Calculated properties

At the RPBE on rescaled rev-vdW-DF2 geometries level, S in place of one Pt atom in the top plane of the Pt(111) surface (S relaxes off the site) (remark: the same calculation in rev-vdW-DF2 missed its lab check on pure metals; metastable, as the impurity lies lower away from the site) shows an incorporation energy of S in place of Pt (vs. gaseous H2S less H2 for S, crystalline Pt for the removed atom) of -0.12 eV and an E_seg (vs. equivalent site 4.6 Å deep, negative when this site is preferred) of -1.40 eV. At the harmonic transition-state theory on rev-vdW-DF2 level, Al(acac)* → Al* + acac* on the Mo(321) surface (acac: acetylacetonate) (remark: this method missed its lab check on barriers; the saddle has no imaginary mode on a rigid slab; DFT didn't follow the whole path) shows a log10 of the rate constant of the forward reaction in s⁻¹ at 200 °C of 3.6, a log10 of the rate constant of the forward reaction in s⁻¹ at 300 °C of 5.1, a log10 of the rate constant of the forward reaction in s⁻¹ at 400 °C of 6.2 and a common logarithm of the rate constant of the back reaction in s⁻¹ per site, at 300 °C and unit coverages of 3.9. According to r²SCAN on r²SCAN+rVV10 geometries, a freestanding Hf0.5Zr0.5O2 membrane with (110) faces and 6 cation layers, derived from the tetragonal P42/nmc polymorph (2 H2O adsorbed on each side of the slab per 26 Å² cell, Hf and Zr on alternating planes, indexed to a 3.6 × 3.6 × 5.2 Å bulk cell) (remark: not checked against measurements; it may have no barrier to the lower form; sensitive to the arrangement of H; only metastable) has an unsigned vacuum potential jump ΔV_vac between opposite faces of 0.01 eV. At the r2SCAN level, Co dopant at the fcc-Cu Σ27[1-10](115) STGB (substitutional at a Cu site 1.4 Å from the GB plane, one solute per 1.00 nm²) (remark: this method missed its lab check) shows an energy change on moving the solute from a substitutional site in bulk Cu to the segregation site of 0.07 eV. According to DLPNO-CCSD(T)/CBS//B3LYP-D4 plus ωB97M-V/SMD solvation, the scission of the Si-N bond of Si(OH)3-NH2 (a Si3N4 model cluster) by H2F3⁻ in aqueous solution (plus 3 explicit H2O, etchant conc. 1 M, proceeding associatively) (remark: this method missed its lab check) has a Gibbs free energy of the reactant complex relative to the separated reactants at 25 °C of -0.7 kJ/mol, a Gibbs free energy of the first transition state (Si-F bond formation and H transfer) relative to the separated reactants at 25 °C of 23.8 kJ/mol, a Gibbs free energy change for forming the intermediate adduct from the separated reactants at 25 °C of -46.3 kJ/mol, a relative free energy of TS2 at 25 °C (Si-N cleavage, separated reactants taken as zero) of -33.1 kJ/mol and a ΔG_PC relative to isolated reactants (T = 25 °C) of -74.9 kJ/mol. At the PBE0-D3(BJ)/SMD//B3LYP-D4 with 12 explicit outer waters level, the aqueous-phase displacement of H2O from the [Cu(H2O)6]²⁺ ion by F⁻ to form [CuF(H2O)5]⁺ (remark: the same calculation in ωB97M-V/SMD missed its lab check; the method's mean absolute error on like measurements is 2.2 log units) shows a log10 K_assoc at T = 25 °C of 2.6. According to HSE06, Zr-site Al in monoclinic zirconium(IV) oxide (space group P2_1/c, no. 14) (charge +1, spin 1, about C1 symmetry, nucleus: O with 1 Al at 2.10 Å and 2 Zr at 2.28 to 2.41 Å, with the most spin) (remark: a lower, rearranged state exists) has a local p-channel spin population (PAW-sphere projection) of 0.730 electrons. At the r²SCAN+rVV10 level, the reaction Al* + 3 F* + THF(g) → Al vacancy + AlF3(THF)(g) at a top Al atom (originally bonded to 5 F) on α-AlF3(01-12) at its fivefold site (1.92 nm² cell) (remark: not checked against measurements) shows a ΔE_rxn per atom removed (overall reaction) of 3.88 eV.